First-principles data

r2SCAN gives scandium-doped wurtzite GaN (16.7% of cation sites) (film orientation (0001), +1% biaxial strain, Ga₄₀Sc₈N₄₈ simulation cell, one quasi-random structure) (remark: the same calculation in r2SCAN+rVV10 missed its lab check) an optical permittivity perpendicular to c of 5.64 and an optical permittivity along c of 5.75. r2SCAN predicts that C at the coincidence interface of Cu(111) with O-terminated α-quartz SiO2(0001) (one solute atom per 0.66 nm², matched at 4:1 surface cells, rotated by 0°, SiO2 strained by 2.8% and 2.8%) (remark: this method missed its lab check; an idealized interface, with no sites tried inside the SiO2; a lower, rearranged form isn't counted; the fracture surfaces are metastable; the conductor would break within itself first; the bare oxygen-rich face may have a lower form) has a Rice-Wang change in the work of separation per solute atom (negative if embrittling) (solute on the Cu fracture surface) of -0.69 eV and a change in the work of separation per area (solute on the Cu fracture surface) of -0.17 J/m². r2SCAN+rVV10 gives O-deficient, Ba-doped monoclinic HfO₂ (P21/c), 3.12% of cation sites holding Ba and 1.56% of O sites empty for charge neutrality (+3% biaxial strain relative to the polar phase's (001) plane, lowest-energy orientation for this phase, one Hf₃₁BaO₆₃ SQS cell) a density of 9.878 g/cm³ and an effective polar phonon frequency of 329 cm-1. HSE06 predicts that the point defect As_N in beta-Si₃N₄ (charge -3, spin 1/2, on the N site with 3 Si at a mean 1.74 Å, about C1 symmetry, nucleus: As with 2 Si at 2.28 to 2.33 Å, part of the defect and with the most spin) (remark: this charge is never the stable one) has a quadrupole coupling eQVzz/h of ⁷⁵As of -94.2 MHz, a field-gradient asymmetry η of 0.57, a net spin on the atom (in its Voronoi cell) of 0.245 electrons, a net s spin on the atom (in its PAW sphere) of 0.001 electrons, a net p spin on the atom (in its PAW sphere) of 0.149 electrons and a net d spin on the atom (in its PAW sphere) of -0.001 electrons. rev-vdW-DF2 predicts that the reaction of MoCl₅(g) with 5/2 Al(CH₃)₃(g) to give Mo(s), 5/2 Al(CH₃)₂Cl(g) and 5/2 CH₃Cl(g) (remark: this method missed its lab check, putting depositions too far uphill) has an electronic reaction energy of -1.88 eV, a reaction free energy with each gas at 1 bar (200 °C) of -2.63 eV, a reaction free energy with each gas at 1 bar (300 °C) of -2.80 eV and a reaction free energy with each gas at 1 bar (400 °C) of -2.96 eV. HSE06 on r2SCAN+rVV10 geometries gives La on the Zr sublattice paired with a missing O atom at the 180° ferroelectric domain wall on (010) in polar orthorhombic (Pca2₁) ZrO₂ (same tetragonal distortion in both domains, no polar-layer offset, q = +1, complex at nonpolar parent coordinates (0, 0, 0) and (0.25, -0.25, 0.25), 3-coordinate O site, 54 Å² of DW per complex, DW motion without O leaving its cation tetrahedron) (remark: not checked against measurements) a barrier for the same area of wall without the defect of 0.041 eV. r2SCAN gives O vacancy in the vicinity of the a-SiO₂/a-Al₂O₃ interface (interface 2, depth 4.1 Å into a-Al₂O₃, 3 aluminum neighbors) (remark: one site in one model; shallow levels aren't counted; includes a wider rearrangement of the stack; a lower structure may be missing) a stable charge with the Fermi level at the VBM of amorphous Al2O3 of 2 e and a stable charge with the Fermi level at the CBM of amorphous Al2O3 of 0.00 e. rev-vdW-DF2//r2SCAN+rVV10 gives the reaction Si-H* + MoCl5 → Si-Cl* + MoHCl4 at a full inhibitor layer of butylphosphonic acid (bound by BuPO3H2 + H* → PC4H10O3* + H2; 5.1 per nm²), less one molecule per cell, on Si(100)-(2×1):H with one H per dimer atom (surface cell area 1.18 nm²) (remark: not checked against measurements; a structure isn't fully relaxed; from a constrained structure, not a true saddle) a transition-state energy (relative to the separated reactants) of 1.74 eV, an activation barrier (from the adsorbed state) of 2.37 eV and a shift of the transition-state energy by the inhibitor (inhibited less uninhibited surface, each at its best site) of 1.80 eV.